crystal  space group  case  method  calculated E$_{gap}$ [eV]
Hf$_4$N$_3$  #166  +1.5% biaxial strain in the (0001) plane  WC  0.00